{"formula": "W(CO)₆ on fully dehydroxylated α-quartz SiO₂(0001), closed by siloxane bridges", "case": "molecularly adsorbed at 0.70 per nm²", "xc": "RPBE-D3//r2SCAN+rVV10", "remark": "not checked against measurements", "adsorption energy (negative if bound) [eV]": -0.39}
{"formula": "NMe3 adsorbed on hydroxylated α-Al2O3(0001), with 15.3 bridging OH per nm²", "case": "molecularly adsorbed at 0.73 per nm²", "xc": "HSE06-D3//r2SCAN+rVV10", "remark": "not checked against measurements", "adsorption energy (negative if bound) [eV]": -0.67}
{"formula": "ZnEt2 adsorbed on bare monoclinic HfO2(-111)", "case": "molecularly adsorbed at 0.76 per nm²", "xc": "RPA@PBEsol//r2SCAN+rVV10", "remark": "not checked against measurements", "adsorption energy (negative if bound) [eV]": -1.20}
{"formula": "SiMe3(OMe) adsorbed on bare Si(100), with buckled dimers (p(2×2))", "case": "coverage 0.85 per nm², intact", "xc": "RPA+rSE@PBEsol//r2SCAN+rVV10", "remark": "not checked against measurements; at best metastable, as a reacted form is lower in r2SCAN+rVV10", "adsorption energy (negative if bound) [eV]": -1.30}
{"formula": "clean monoclinic ZrO₂(1̄11) substrate after CH₄ adsorption", "case": "molecularly adsorbed at 0.75 per nm²", "xc": "rev-vdW-DF2//r2SCAN+rVV10", "adsorption energy (negative if bound) [eV]": -0.22}
{"formula": "GaCl3 adsorbed on Ru(0001), with a full layer of H in fcc hollows", "case": "coverage 0.99 per nm², intact", "xc": "r2SCAN+rVV10", "remark": "not checked against measurements; counts from the monomer, though the vapour can be largely dimers", "adsorption energy (negative if bound) [eV]": -0.76}
{"formula": "MoOF3 adsorbed on Mo(111)", "xc": "rev-vdW-DF2", "remark": "this method missed its lab check; some starts fell apart, so it may be short-lived", "adsorption energy (negative if bound) [eV]": -5.64, "formation energy (against Mo(s), HF(g), H2O(g) and H2(g)) [eV]": -5.57}
{"formula": "trisilylamine adsorbed on amorphous Si3N4 with 4.3 NH2 and 4.3 NH per nm²", "case": "molecularly adsorbed at 0.86 per nm²", "xc": "rev-vdW-DF2//r2SCAN+rVV10", "remark": "not checked against measurements; one small patch, and a learned potential made the glass; the surface is metastable, as it has a lower form", "adsorption energy (negative if bound) [eV]": -0.64}
{"formula": "NH₃/Pt(111) adsorption system", "xc": "RPBE//rev-vdW-DF2", "remark": "the same calculation in rev-vdW-DF2 missed its lab check", "adsorption energy (negative if bound) [eV]": -0.62}